DFT results

gas-phase reaction MoOF4 + C6H5OH → Mo(OC6H5)(OH)F4, second reactant: a molecular model of a phenolic hydroxyl; surface modeled: an oxidised carbon mask, or a resist by ωB97X-D3(BJ) → ΔrS(298 K, 1 bar) -164.2 J/(mol K), zero-point energy correction to the reaction enthalpy 2.5 kJ mol⁻¹